{"formula": "rock salt ZnO with uncompensated vacancies on 6.25% of the O sites", "case": "stress-free, Zn48O45 cell", "xc": "DFT-PBEsol", "remark": "the same calculation in r2SCAN+rVV10 missed its lab check; an electronic state is unsure", "energy relative to the wurtzite phase [meV per formula unit]": 247.9}
{"formula": "rock salt AlN with Zr on 12.5% of the cation sites and compensating vacancies on 4.17% of the cation sites", "case": "stress-free, one quasi-random Al40Zr6N48 cell", "xc": "HSE06 on r²SCAN+rVV10 geometries", "remark": "the same calculation in r2SCAN+rVV10 missed its lab check", "energy relative to the wurtzite phase [meV per formula unit]": 215.1}
{"formula": "rock-salt AlN doped with 25 at.% Cr (cation basis)", "case": "stress-free, one quasi-random Al36Cr12N48 cell", "xc": "HSE06 on r²SCAN+rVV10 geometries", "remark": "the same calculation in r2SCAN+rVV10 missed its lab check; a structure has almost no gap, so the k-mesh may be too coarse; an electronic state is unsure", "energy relative to the wurtzite phase [meV per formula unit]": -110.6}
{"formula": "layered hexagonal (held flat) Zn0.67Mg0.33O with Ge on 2.08% of the cation sites and compensating vacancies on 2.08% of the cation sites", "case": "stress-free, one quasi-random Zn30Mg16GeO48 cell", "xc": "DFT-PBEsol", "remark": "not checked against measurements", "energy relative to the wurtzite phase [meV per formula unit]": 35.7}
{"formula": "ZB GaN containing 50% erbium (cation basis)", "case": "stress-free, one quasi-random Ga24Er24N48 cell", "xc": "HSE06 on r²SCAN+rVV10 geometries", "remark": "not checked against measurements", "energy relative to the wurtzite phase [meV per formula unit]": 125.6}
{"formula": "(Ti, C)-codoped rock-salt Al₀.₆₇Sc₀.₃₃N with 2.08% of the cations replaced by Ti and 2.08% of the anions by C", "case": "stress-free, one quasi-random Al31Sc16TiCN47 cell", "xc": "r²SCAN+rVV10", "remark": "this method missed its lab check", "energy relative to the wurtzite phase [meV per formula unit]": 93.3}
{"formula": "rock salt Al0.75Sc0.25N with Ga on 25% of the cation sites", "case": "stress-free, one quasi-random Al24Sc12Ga12N48 cell", "xc": "DFT-PBEsol", "remark": "the same calculation in r2SCAN+rVV10 missed its lab check", "energy relative to the wurtzite phase [meV per formula unit]": 213.7}
{"formula": "zinc blende AlN with Mg on 25% of the cation sites and Si on 25% of the cation sites", "case": "stress-free, one quasi-random Al24Mg12Si12N48 cell", "xc": "DFT-PBEsol", "remark": "not checked against measurements", "energy relative to the wurtzite phase [meV per formula unit]": 48.7}
{"formula": "rock-salt Ga₀.₇₅Sc₀.₂₅N doped with 4.17 at.% Lu (cation basis)", "case": "stress-free, one quasi-random Ga34Sc12Lu2N48 cell", "xc": "r²SCAN+rVV10", "remark": "this method missed its lab check", "energy relative to the wurtzite phase [meV per formula unit]": 432.8}
{"formula": "nonpolar layered hexagonal GaN with its layers held flat and magnesium substituting for 2.08% of the cations and oxygen for 2.08% of the anions", "case": "stress-free, one quasi-random Ga47MgN47O cell", "xc": "DFT (LDA)", "remark": "not checked against measurements", "energy relative to the wurtzite phase [meV per formula unit]": 464.7}
{"formula": "ZB AlN containing 4.17% indium (cation basis)", "case": "stress-free, one quasi-random Al46In2N48 cell", "xc": "DFT-r2SCAN", "remark": "not checked against measurements", "energy relative to the wurtzite phase [meV per formula unit]": 44.0}
{"formula": "ZB GaN containing 16.7% scandium (cation basis)", "case": "stress-free, one quasi-random Ga40Sc8N48 cell", "xc": "r²SCAN+rVV10", "remark": "not checked against measurements", "energy relative to the wurtzite phase [meV per formula unit]": 45.1}
{"formula": "germanium-doped rocksalt Al₀.₆₇Sc₀.₃₃N, dopant site fraction 12.5%, compensating cation-vacancy site fraction 4.17%", "case": "stress-free, one quasi-random Al24Sc16Ge6N48 cell", "xc": "DFT (LDA)", "remark": "the same calculation in r2SCAN+rVV10 missed its lab check", "energy relative to the wurtzite phase [meV per formula unit]": 37.3}
{"formula": "vacancy-compensated Ge-doped GaN in the layered hexagonal phase, kept flat, with 18.8% Ge and 6.25% vacancies per cation site", "case": "stress-free, one quasi-random Ga36Ge9N48 cell", "xc": "DFT-r2SCAN", "remark": "not checked against measurements", "energy relative to the wurtzite phase [meV per formula unit]": 403.4}
{"formula": "ZB GaN containing 8.33% gadolinium (cation basis)", "case": "stress-free, one quasi-random Ga44Gd4N48 cell", "xc": "DFT-r2SCAN", "remark": "not checked against measurements", "energy relative to the wurtzite phase [meV per formula unit]": 24.1}
{"formula": "Zn-Hf co-doped h-BN-like AlN (12.5% Zn, 12.5% Hf of cation sites), constrained to be planar", "case": "stress-free, one quasi-random Al36Zn6Hf6N48 cell", "xc": "r²SCAN+rVV10", "remark": "not checked against measurements", "energy relative to the wurtzite phase [meV per formula unit]": 164.7}
{"formula": "planar-constrained hexagonal h-ZnO with 33.3% of the cations replaced by Ca", "case": "stress-free, one quasi-random Zn32Ca16O48 cell", "xc": "DFT-PBEsol", "remark": "not checked against measurements", "energy relative to the wurtzite phase [meV per formula unit]": 59.1}
{"formula": "vacancy-compensated Hf-doped GaN in the layered hexagonal phase, kept flat, with 6.25% Hf and 2.08% vacancies per cation site", "case": "stress-free, one quasi-random Ga44Hf3N48 cell", "xc": "DFT-PBEsol", "remark": "not checked against measurements", "energy relative to the wurtzite phase [meV per formula unit]": 361.9}
{"formula": "Ca-Ge co-doped h-BN-like GaN (16.7% Ca, 16.7% Ge of cation sites), constrained to be planar", "case": "stress-free, one quasi-random Ga32Ca8Ge8N48 cell", "xc": "r²SCAN+rVV10", "remark": "not checked against measurements", "energy relative to the wurtzite phase [meV per formula unit]": 392.3}
{"formula": "Zn-Hf co-doped h-BN-like GaN (8.33% Zn, 8.33% Hf of cation sites), constrained to be planar", "case": "stress-free, one quasi-random Ga40Zn4Hf4N48 cell", "xc": "DFT-PBEsol", "remark": "not checked against measurements", "energy relative to the wurtzite phase [meV per formula unit]": 344.5}
{"formula": "rock-salt Al₀.₇₅Sc₀.₂₅N doped with 33.3 at.% Ga (cation basis)", "case": "stress-free, one quasi-random Al20Ga16Sc12N48 cell", "xc": "r²SCAN+rVV10", "remark": "this method missed its lab check", "energy relative to the wurtzite phase [meV per formula unit]": 314.6}
{"formula": "layered hexagonal (held flat) Al0.67Sc0.33N with compensating vacancies on 2.08% of the cation sites and compensating vacancies on 2.08% of the N sites", "case": "stress-free, one quasi-random Al31Sc16N47 cell", "xc": "DFT (LDA)", "remark": "not checked against measurements", "energy relative to the wurtzite phase [meV per formula unit]": 13.0}
{"formula": "rock-salt AlN doped with 4.17 at.% Yb (cation basis)", "case": "stress-free, one quasi-random Al46Yb2N48 cell", "xc": "DFT (LDA)", "remark": "the same calculation in r2SCAN+rVV10 missed its lab check", "energy relative to the wurtzite phase [meV per formula unit]": 209.7}
{"formula": "zinc blende Ga0.75Sc0.25N with Al on 8.33% of the cation sites", "case": "stress-free, one quasi-random Ga32Sc12Al4N48 cell", "xc": "DFT (LDA)", "remark": "not checked against measurements", "energy relative to the wurtzite phase [meV per formula unit]": 48.9}